DFT results

Task: estimate the r2SCAN+rVV10 result for Sc₆WO₁₂ (scandium tungsten oxide) (#148) (-2.4% biaxial strain in the (0001) plane).
Answer: calculated smallest direct gap 3.844 eV

Task: estimate the LAK result for ZrNi₂In₅ intermetallic (#139) (+0.5% biaxial strain in the (001) plane).
Answer: density of states within about 0.2 eV of the Fermi level 0.363 states/eV per atom

Q: What does LDA (VWN) give for Pt₅Zn intermetallic (#123)?
A: The calculated band gap is 0.0 eV.

Task: estimate the LDA result for MnN₂O₂ (#164).
Answer: calculated band gap 0.6 eV

Q: What does LDA+U give for Y₂ScGaO₆ (yttrium scandium gallium oxide) (#148) (remark: doubtful)?
A: The hole mass (harmonic mean over directions) is 1.477 m_e.

Task: estimate the SG4 result for β-cristobalite SiO₂ (#122).
Answer: calculated band gap 6.0 eV
Measurements on SiO2 (phase not stated) find a band gap of 9.0 eV (300 K).

Q: What does PBEsol give for InRhCo₂C (indium rhodium cobalt carbide) (#123)?
A: The volume is 12 Å³ per atom.

Task: estimate the WC result for MoPd₄Ag intermetallic (#47) (-1.2% biaxial strain in the (010) plane).
Answer: density of states within about 0.2 eV of the Fermi level 0.615 states/eV per atom

Task: estimate the r2SCAN+D3(BJ)+SOC result for C2H6Se6 (P21/c) (-1.5% uniaxial strain along [010]).
Answer: calculated smallest direct gap 0.591 eV

Task: estimate the HSE06 result for Sc5P4S (I4/mmm) (at 6 GPa).
Answer: density of states within about 0.2 eV of the Fermi level 0.148 states/eV per atom

Q: What does MACE-MPA-0 (machine-learned potential) give for AlRuO₃ (aluminum ruthenium oxide) (#221)?
A: The longitudinal speed of sound in a polycrystal is 5.979 km/s, the transverse speed of sound in a polycrystal is 1.735 km/s and the elastic Debye temperature is 258.2 K.

Q: What does r2SCAN give for Co₅CuAl₄ intermetallic (#123) (at 5 GPa)?
A: The volume is 11 Å³ per atom.

Task: estimate the PBE0 result for In8As7Sb (R3) (-3% uniaxial strain along [11-20]).
Answer: calculated band gap 0.6 eV

Q: What does PBEsol give for MgZn₃Hg₂S₆ (magnesium zinc mercury sulfide) (#1)?
A: The calculated smallest direct gap is 1.244 eV.

Q: What does r2SCAN+D3(BJ) give for C₇H₃IN₄ (#4)?
A: The calculated smallest direct gap is 2.940 eV.

Q: What does LDA give for SrPbZrVO₆ (#216)?
A: The calculated band gap is 0.0 eV.

Task: estimate the HSE06 result for Ba3In2O6 (I4/mmm).
Answer: calculated smallest direct gap 2.818 eV and median energy of the optical transitions 9.214 eV

Q: What does HSE06 give for TaVGe (tantalum vanadium germanide) (#189)?
A: The net magnetic moment is 0.5 μB per atom.

Task: estimate the r2SCAN result for La2Pt3ZnSn4 (P-4m2) (-1.5% biaxial strain in the (001) plane) (remark: doubtful).
Answer: energy relative to the unstrained cell 2.317 meV/atom

Task: estimate the BEEF-vdW result for tetragonal InTe (I4/mcm).
Answer: onset of strong absorption (10 per μm) 1.590 eV, reflectance at 589 nm 47.74 %, refractive index at 589 nm 4.770, extinction coefficient at 589 nm 1.793, refractive index at 193 nm 0.814 and extinction coefficient at 193 nm 1.932

Q: What does r2SCAN give for BaAg₂SnSe₄ (barium silver tin selenide) (#3) (remark: doubtful: the cells may differ in a second way, such as a distortion that only some of them made, so their differences needn't come from the stated change)?
A: The energy relative to the I-42m order is 103.7 meV/atom.

Q: What does PET-OMat-S (machine-learned potential) give for Ni₂Au intermetallic (#164)?
A: The bulk modulus is 169 GPa.

Task: estimate the HSE06+D3 result for SiP2O6F2 (P-3) (-1.5% biaxial strain in the (0001) plane).
Answer: strain normal to the (0001) plane 2.006 %

Task: estimate the mBJ result for CuCdHgGaS₄ (#82) (on the lattice of CuCdHgGaSe4).
Answer: calculated smallest direct gap 0.352 eV